DFT results

Calculations on gaseous SiCpH3⁻ (doublet, anion of: (cyclopentadienyl)silane) with ωB97X-D3(BJ) (remark: the ion is at best metastable) yield a shortest Si–C bond length (central atom to ligand) of 2.562 Å, a longest centre–ligand distance r_max(Si–C) of 3.648 Å, a shortest Si–H bond length (central atom to ligand) of 1.494 Å, a longest centre–ligand distance r_max(Si–H) of 1.540 Å, a ∠(Cp–Si–H)_min of 64 deg and a Cp-Si-H angle (max.) of 154 deg.
Calculations on SiC (P63mc) (4H polytype, in shear on (0001) along [1-100], other stresses relaxed) with r2SCAN yield a min. Si-C distance at max. stress (neighbors defined at zero strain) of 1.81 Å and a largest separation of initially neighbouring silicon and carbon atoms at the highest stress reached of 2.05 Å.
With ωB97X-D3(BJ), we obtain for gaseous SiMe2Ph⁻ (singlet, anion of: dimethyl(phenyl)silicon) a shortest Si–C bond length (central atom to ligand) of 1.936 Å, a longest centre–ligand distance r_max(Si–C) of 1.946 Å, a smallest angle between two Si–C bonds at the same Si atom of 98 deg and a largest C–Si–C bond angle of 100 deg.
With ωB97X-D3(BJ), we obtain for gaseous SiCpMe⁺ (doublet, cation of: (cyclopentadienyl)(methyl)silicon) a shortest Si–C bond length (central atom to ligand) of 1.893 Å, a longest centre–ligand distance r_max(Si–C) of 2.325 Å and a carbon–silicon–cyclopentadienyl angle of 139 deg.
With ωB97X-D3(BJ), we obtain for gaseous SiCpCl3 (name: trichloro(cyclopentadienyl)silane) a shortest Si–C bond length (central atom to ligand) of 1.861 Å, a longest centre–ligand distance r_max(Si–C) of 3.555 Å, a shortest Si–Cl bond length (central atom to ligand) of 2.024 Å, a longest centre–ligand distance r_max(Si–Cl) of 2.036 Å, a smallest angle between two Si–Cl bonds at the same Si atom of 108 deg and a largest Cl–Si–Cl bond angle of 109 deg.
Calculations on gaseous SiMe2(iPr)⁺ (singlet, cation of: isopropyldimethylsilicon) with ωB97X-D3(BJ) yield a shortest Si–C bond length (central atom to ligand) of 1.826 Å, a longest centre–ligand distance r_max(Si–C) of 1.833 Å, a smallest angle between two Si–C bonds at the same Si atom of 119 deg and a largest C–Si–C bond angle of 121 deg.
With ωB97X-D3(BJ), we obtain for gaseous SiMe2(nPr)⁺ (singlet, cation of: dimethyl(propyl)silicon) a shortest Si–C bond length (central atom to ligand) of 1.828 Å, a longest centre–ligand distance r_max(Si–C) of 1.840 Å, a smallest angle between two Si–C bonds at the same Si atom of 119 deg and a largest C–Si–C bond angle of 122 deg.